DFT results

Q: What does harmonic transition-state theory on r2SCAN+rVV10//rev-vdW-DF2 give for the reaction Ru(dmbd)(CO)3* → Ru(dmbd)(CO)2* + CO* on Ru(10-15) precovered with 5.9 CO per nm² (1.69 nm² cell, dmbd: 2,3-dimethylbutadiene) (remark: the same calculation in rev-vdW-DF2 missed its lab check on clean surfaces' barriers; any barrier to entering the layer is left out; no saddle, and the path may rise further; may be too fast, as any rise to the separated fragments isn't counted)?
A: The base-10 logarithm of the reaction probability per incident gas molecule at 300 °C, if not blocked by the layer is 0.0.

Task: estimate the harmonic transition-state theory on RPBE//rev-vdW-DF2 result for H₂O₂* → 2 OH* on Cl-precovered Mo(110) (8.9 Cl/nm²) (1.12 nm² cell) (remark: the barrier may be too high, as the path starts above the reactants' lowest state; the layer rearranges into a higher form than its reference, and a lower one may exist; the saddle is mainly another motion than the bond's breaking).
Answer: base-10 logarithm of the reaction probability per incident gas molecule at 300 °C, if not blocked by the layer -16.3

Q: What does harmonic transition-state theory on RPBE//rev-vdW-DF2 give for CH₃CH(CH₃)OH* → CH₃CH(CH₂)OH* + H* on Ir(111) with 1.9 hfac ligands per nm² preadsorbed (1.61 nm² cell, hfac: hexafluoroacetylacetonate) (remark: any barrier to entering the layer is left out; may be too fast, as any rise to the separated fragments isn't counted)?
A: The base-10 logarithm of the reaction probability per incident gas molecule at 300 °C, if not blocked by the layer is -18.0.

Q: What does harmonic transition-state theory on RPBE//rev-vdW-DF2 give for SiH₂I₂* → SiH₂I* + I* on TaSi₂(101̄2), Si-terminated, 7.9 CH₃ nm⁻² precoverage (1.53 nm² cell) (remark: the layer has a lower arrangement that the search missed; the surface itself rearranges; a lower path, on which other bonds change too, may exist; the barrier may be too low, as DFT didn't follow the whole path)?
A: The base-10 logarithm of the reaction probability per incident gas molecule at 300 °C, if not blocked by the layer is -30.6.

Task: estimate the harmonic transition-state theory on rev-vdW-DF2 result for the reaction Sc(Me-amd)Cp2* → Sc(Me-amd)(Cp)* + (Cp)* on Al/Sc-terminated Al3Sc(111) precovered with 2.5 CH3CH(CH2)CH3 per nm² (2.03 nm² cell, Me-amd: N,N'-dimethylacetamidinate) (remark: this method missed its lab check on clean surfaces' barriers; the barrier may be far too high, as the path may not begin at the reactant's lowest pose; the barrier may be far too high, as the top wasn't joined to the reactant; any barrier to entering the layer is left out; no saddle, as the path falls straight to the products; may be too fast, as any rise to the separated fragments isn't counted).
Answer: base-10 logarithm of the reaction probability per incident gas molecule at 300 °C, if not blocked by the layer -7.4

Q: What does harmonic transition-state theory on optB88-vdW//rev-vdW-DF2 give for CH₂CHCHCH₂(a) → CH₂CHCCH₂(a) + H(a) on the Rh(211) surface with a preadsorbed oxygen density of 5.6 atoms/nm² (1.07 nm² cell) (remark: the same calculation in rev-vdW-DF2 missed its lab check on clean surfaces' barriers; the layer rearranges into a higher form than its reference, and a lower one may exist; the search may have missed a lower arrangement of the layer; any barrier to entering the layer is left out)?
A: The base-10 logarithm of the reaction probability per incident gas molecule at 300 °C, if not blocked by the layer is 0.0.

Q: What does harmonic transition-state theory on RPBE//rev-vdW-DF2 give for the reaction Al(CH3)2Cl* → Al(CH3)Cl* + CH3* on Al/Ni-terminated NiAl(110) precovered with 7.5 CH3 per nm² (0.94 nm² cell) (remark: the layer has a lower arrangement that the search missed; the barrier may be far too high, as the path may not begin at the reactant's lowest pose; the saddle has no imaginary mode on a rigid slab; the layer rearranges into a higher form than its reference, and a lower one may exist; may be too fast, as any rise to the separated fragments isn't counted)?
A: The base-10 logarithm of the reaction probability per incident gas molecule at 300 °C, if not blocked by the layer is -29.2.

Q: What does harmonic transition-state theory on r2SCAN+rVV10//rev-vdW-DF2 give for dissociation of adsorbed SiH₂Cl₂ into SiH₂Cl* and Cl* on the Ni/Si-terminated (111) surface of NiSi at an EtCp precoverage of 1.9 nm⁻² (1.54 nm² cell) (remark: the same calculation in rev-vdW-DF2 missed its lab check on clean surfaces' barriers; any barrier to entering the layer is left out; only an estimate, as no saddle converged)?
A: The base-10 logarithm of the reaction probability per incident gas molecule at 300 °C, if not blocked by the layer is -0.2.